Computed values

formula	space group	case	theory	remark	result
hexagonal BaLiP	P63/mmc, hexagonal	(11-20)-oriented surface, 11.2 Å thick	vdW-DF3-opt2	-	computed smallest direct gap 0.590 eV
Sr2Sb2Te	-	(101) film, ≈12-Å-thick layer with the outermost Sb substituted by Nb, indices in the ordered crystal's lattice basis	DFT-PBEsol	-	work function 2.86 eV
monoclinic In3Sc3YN7	Cm, monoclinic	neutral In vacancy (V_In) (site 1 of 3), simulation box of 42 atoms	DFT-r2SCAN	doubtful: the moment doesn't fit the electron count, so bands are partly filled on this k-mesh	computed widest gap near the Fermi level 1.714 eV; computed gap between filled and empty levels 0.000 eV
FeRu3CoNi2	Amm2	-	DFT-r2SCAN	doubtful	volume 12.2 Å³ per atom
Bi3Sb3Se2Te7	P3m1	Br substituting for Te (site 7 of 7), 1 in 21	DFT (LDA)	-	substitution energy -0.87 eV
hexagonal Zn2BeSTe2	P63mc, hexagonal	(10-10)-oriented surface, 6.9 Å thick	r²SCAN+rVV10+SOC	-	electron affinity 3.43 eV
monoclinic In4PdSr	P21/m, monoclinic	substitutional Ni on the Pd site (Ni_Pd), site fraction 1/4	DFT-r2SCAN	-	substitution energy 0.96 eV
ilmenite TiNiO3	R-3, rhombohedral	substitutional Bi on the Ti site (Bi_Ti), with 25% bismuth	DFT (LDA)	not the ground state	net spin moment of the cell 7 μB; largest spin moment on one atom 1.466 μB
cubic Laves phase Rh2Pu	-	neutral Pu vacancy (V_Pu), in the plutonium-rich limit, using a cell of 24 atoms	DFT-r2SCAN	doubtful: it includes the strain energy of another functional's geometry	formation energy 1.73 eV
tetragonal AgMo7	P4/mmm, tetragonal	neutral interstitial B (B_i), in the silver-rich limit, using a cell of 32 atoms	DFT-PBEsol	-	formation energy 0.89 eV
HfSbSe4	C2/m	sheet, 1 layer	HSE06+D3(BJ)	-	computed band gap 0.00 eV
rhombohedral ordered In0.2Al0.8P0.6Sb0.4	R3m, rhombohedral	(11-20)-oriented surface, 4.1 Å thick	sX-LDA	-	computed smallest direct gap 2.191 eV
Cu3YMg3	-	(0001) film, film thickness ~9 Å, plane indexed on the ordered lattice	DFT-HSE06	-	work function 3.63 eV
Ba2Mg3Ag	R-3m	neutral Mg vacancy, 24-atom cell	DFT-r2SCAN	-	density of states within about 0.4 eV of the Fermi level 0.822 states/eV per atom
triclinic HgZnCd4Te6	P1, triclinic	-	DFT-HSE06	-	computed band gap 1.29 eV
trigonal RhLiSe2	P-3m1, trigonal	(10-10)-oriented surface, 16.3 Å thick	DFT-HSE06	-	electron affinity 5.01 eV